At the transition-state theory with Eckart tunneling on PBE0-D3(BJ)//ωB97X-D3(BJ) level, the gas-phase reaction MoOCl4 + SiH3OSiOSiH3 → MoO(SiCl(OSiH3)2)Cl3 (second reactant: a molecular model of a twofold Si, which is a silylene; surface modeled: silica) (remark: not checked against measurements; overstated, as the saddle lies below the reactants) shows a log₁₀ of the rate coefficient in cm³ molecule⁻¹ s⁻¹ at 100 °C in the high-pressure limit of -9.6, a log₁₀ of the rate coefficient in cm³ molecule⁻¹ s⁻¹ at 200 °C in the high-pressure limit of -9.6, a log₁₀ of the rate coefficient in cm³ molecule⁻¹ s⁻¹ at 300 °C in the high-pressure limit of -9.7 and a log₁₀ of the rate coefficient in cm³ molecule⁻¹ s⁻¹ at 400 °C in the high-pressure limit of -10.2.
According to transition-state theory with Eckart tunneling on PW6B95-D3(BJ)//ωB97X-D3(BJ), the homogeneous gas reaction in which SiF4 and GeH4 swap ligands to yield SiHF3 and GeH3F (remark: not checked against measurements) has a log₁₀ of the rate coefficient in cm³ molecule⁻¹ s⁻¹ at 100 °C in the high-pressure limit of -38.3, a log₁₀ of the rate coefficient in cm³ molecule⁻¹ s⁻¹ at 200 °C in the high-pressure limit of -32.7, a log₁₀ of the rate coefficient in cm³ molecule⁻¹ s⁻¹ at 300 °C in the high-pressure limit of -29.1 and a log₁₀ of the rate coefficient in cm³ molecule⁻¹ s⁻¹ at 400 °C in the high-pressure limit of -26.5.
At the transition-state theory with Eckart tunneling on CCSD(T)//ωB97X-D3(BJ) level, SiHCl3 + SiHCl → SiHCl2SiHCl2 (insertion, gas phase) (remark: the same calculation in ωB97M-V missed its lab check on rates; may be far slower at low pressure) shows a log₁₀ of the rate coefficient in cm³ molecule⁻¹ s⁻¹ at 100 °C in the high-pressure limit of -17.2, a log₁₀ of the rate coefficient in cm³ molecule⁻¹ s⁻¹ at 200 °C in the high-pressure limit of -16.6, a log₁₀ of the rate coefficient in cm³ molecule⁻¹ s⁻¹ at 300 °C in the high-pressure limit of -16.2 and a log₁₀ of the rate coefficient in cm³ molecule⁻¹ s⁻¹ at 400 °C in the high-pressure limit of -15.9.
At the transition-state theory with Eckart tunneling on r²SCAN-D4//ωB97X-D3(BJ) level, the gas-phase ligand exchange Cu(P(CH3)3)Cp + Al(CH3)3 → Cu(P(CH3)3)(CH3) + Al(CH3)2Cp (remark: not checked against measurements; in ωB97M-V at 300 °C it's limited by the products' separation, so only an upper bound; overstated, as the saddle lies below the reactants) shows a log₁₀ of the rate coefficient in cm³ molecule⁻¹ s⁻¹ at 100 °C in the high-pressure limit of -18.7, a log₁₀ of the rate coefficient in cm³ molecule⁻¹ s⁻¹ at 200 °C in the high-pressure limit of -16.7, a log₁₀ of the rate coefficient in cm³ molecule⁻¹ s⁻¹ at 300 °C in the high-pressure limit of -15.4 and a log₁₀ of the rate coefficient in cm³ molecule⁻¹ s⁻¹ at 400 °C in the high-pressure limit of -14.6.